DFT results

Within DFT (LDA), a (100) slab of tetragonal PdCaBN (P4/nmm) (film 16.8 angstroms in thickness) (remark: doubtful: it includes the strain energy of another functional's geometry) is found to have a surface formation energy of 1.51 J/m².
The (110) surface of Zr3Fe (P4/mmm) (4.5 Å film) was studied in DFT-r2SCAN (remark: doubtful: it includes the strain energy of another functional's geometry), where its surface formation energy equals 1.54 J/m².
Within MACE-MPA-0 (machine-learned potential), a (100) slab of orthorhombic NiPS (Pca21) (film 10.9 angstroms in thickness) is found to have a surface formation energy of 0.51 J/m².
Within EAM (force field), a (010) slab of monoclinic Mo3Ti (P21/m) (film 8.8 angstroms in thickness) is found to have a surface formation energy of 1.95 J/m².